Simulation summary

r²SCAN predicts that the (011) surface of SrZn2 [Imma] has a surface energy σ of 0.54 J m-2.

r²SCAN gives Al2 As2 Be1 Te2 Zn1(102) [P-42_1m] a surface energy σ of 0.56 J m-2.

r²SCAN gives Al24 Pt9 Y4(30-1) [P-1] a surface energy σ of 1.67 J m-2.

r²SCAN predicts that Al4 Ba1 La3 O12(411) [Im-3m] has a surface energy σ of 1.36 J m-2.